First-principles data

## monoclinic ErEuLiS3 (C2/m, #12)
DFT (r2SCAN) results
net moment without the 4f moments of Er: 0.00 μB per formula unit

## monoclinic ErCe2K3S6 (C2/m, #12)
r2SCAN+rVV10 results
net moment without the 4f moments of Er: 2 μB per formula unit
magnetisation without the 4f moments of Er: 0.072 T